First-principles data

We ran r2SCAN meta-GGA on the (Pd_Si + H_i) complex in diamond cubic Si (space group Fd-3m, no. 227) (charge state -1) (remark: such values missed their lab check; the ground state's spin is unsure; one k-point can split like atoms by about 0.3 eV; the frozen core may make Si's shifts 10 to 20% too large) and found that its initial-state Si 2p ΔBE referenced to the defect-free host (1 atom, distance to defect center 2.1 Å, algebraic minimum over 2 nonequivalent sites at that distance) is -0.66 eV, its Si 2p BE(defective) − BE(pristine), initial state only, single atom, higher-valued of 2 kinds of site at 2.1 Å from the defect centre is -0.46 eV, its initial-state Si 2p core-level binding energy shift relative to the pristine crystal for an atom 2.6 Å from the defect center is 0.07 eV, its initial-state Si 2p core-level binding energy shift relative to the pristine crystal for an atom 3.1 Å from the defect center is -0.60 eV, its initial-state Si 2p BE shift vs. the perfect crystal (avg. of 2 atoms, 3.2 Å from defect center) is -0.41 eV and its initial-state Si 2p core-level binding energy shift relative to the pristine crystal for an atom 3.4 Å from the defect center is -0.19 eV.

We ran HSE06 on r²SCAN+rVV10 geometries on rock salt GaN with Y on 8.33% of the cation sites (stress-free, one quasi-random Ga44Y4N48 cell) (remark: this method missed its lab check) and found that its calculated band gap Eg (counting any defect levels) is 1.86 eV.

When the gas-phase dissociative electron attachment e⁻ + MoCpF → MoF⁻ + Cp is calculated with PBE0-D3(BJ)//ωB97X-D3(BJ) (remark: not checked against measurements; a ground state's spin is unsure), the thermodynamic energy threshold E_thr at 0 K is 3.27 eV.

We ran r2SCAN meta-GGA on an O atom (neighbours Ga at 1.94 Å (which has 4 O), Zn at 2.05 Å (4 O), Zn at 2.09 Å (5 O), Zn at 2.10 Å (5 O)) in a-Ga-Zn-O (cation ratio Ga:Zn = 1:1) (sample 1, generated by quenching, no defect introduced) (remark: not checked against measurements; a learned potential made the glass) and found that its ΔEB(O 1s, initial state) with respect to the pristine-film O average is 0.17 eV.

When the H_i defect in cuprite Cu2O (ground-state structure at each charge state q) is calculated with DD-r²SCAN (remark: the supercell may bias an open shell's anisotropy; not checked against measurements), the minimum principal component of the elastic dipole tensor for q = 0 (positive = expansive) is 1.0 eV, the second-largest principal component of the elastic dipole tensor for charge state 0 (positive if the defect expands the lattice) is 1.0 eV and the elastic dipole tensor, max. principal value (q = 0, > 0 for expansion) is 2.9 eV.

We ran B2GP-PLYP-D3(BJ)//ωB97X-D3(BJ) on the gas-phase ion-pair formation e⁻ + HfCl2(OMe) → HfCl(OMe)⁺ + Cl⁻ + e⁻ (remark: not checked against measurements) and found that its thermodynamic energy threshold E_thr at 0 K is 8.41 eV.

When Sr2TiO4 in the Ruddlesden-Popper structure with 2 substitutional Ca on the Sr sublattice per 4-formula-unit cell (lowest arrangement found, stress-free, space group Cmm2, the ideal Ruddlesden-Popper cell's axes a ≤ b) is calculated with DFT-LDA (remark: the same calculation in r2SCAN+rVV10 missed its lab check; its symmetry isn't settled), the soft-mode frequency ωs in the a direction is 134 1/cm, the frequency of the b-polarised soft phonon is 24 1/cm, the soft-mode wavenumber along c is 236 1/cm, the soft-mode fraction of the ionic dielectric constant along a is 0.10, the soft-mode dielectric strength normalised to the sum over all polar phonons (E ∥ b) is 0.38 and the proportion of the ionic dielectric response along c arising from the soft phonon is 0.14.

When an O atom (bonded to 4 Ga; 3.04 Å from the defect) at an O vacancy holding one H (charge +1; as H on metal; the missing O was bonded to 3 Ga; nearest metals Ga at 2.0 Å, Ga at 2.4 Å, Ga at 2.5 Å, Ga at 3.1 Å and Zn at 3.5 Å) in amorphous Ga-Zn oxide (Ga:Zn = 5:1) is calculated with LAK on r²SCAN geometries (remark: such values missed their lab check; a learned potential made the glass), the ¹⁷O quadrupole coupling constant (C_Q) is 2.18 MHz.

We ran harmonic transition-state theory on rev-vdW-DF2 on the reaction Ni(iPr-amd)2* → Ni(CH3CH(CH3)NC(CH2)NCH(CH3)CH3)(iPr-amd)* + H* on Ni/Si-terminated NiSi(111) precovered with 2.6 Si per nm² (1.54 nm² cell, iPr-amd: N,N'-diisopropylacetamidinate) (remark: this method missed its lab check on clean surfaces' barriers; may be too fast, as any rise to the separated fragments isn't counted) and found that its log10 γ at 300 °C, γ = reaction probability per gas-surface collision is -0.8.

When *Al(CH3)ClI → *Al(CH3)I + *Cl on Al3Ti(110) (Al-terminated) is calculated with r²SCAN+rVV10//rev-vdW-DF2 (remark: this method puts whole depositions too far uphill), the ΔE_rxn (species adsorbed separately) is 0.19 eV.

We ran harmonic transition-state theory on RPBE//rev-vdW-DF2 on *SiBr2I2 → *SiBrI2 + *Br on NbSi2(10-12) (Si-terminated) (remark: further bonds break past the saddle; the reactant is unbound in this method, so this means little) and found that its log10 k_fwd (s⁻¹) at 200 °C is 11.4, its log10 k_fwd (s⁻¹) at 300 °C is 11.6 and its log10 k_fwd (s⁻¹) at 400 °C is 11.8.

When an Al atom (bonded to 3 Cl, and to O of the surface) of intact adsorbed AlCl3 on (101)-oriented α-cristobalite SiO2 with a single-silanol surface concentration of 4.9 × 10¹⁴ cm⁻² (coverage 0.61 × 10¹⁴ cm⁻²) is calculated with r²SCAN on r²SCAN+rVV10 geometries, the ground-state partial charge on Al from Bader analysis is 2.41 e, the QTAIM charge of Al in the presence of the core hole, including the hole's charge is 2.65 e and the adsorbate's uptake of Bader electrons in response to core ionisation (overstates the charge transfer) is 0.13.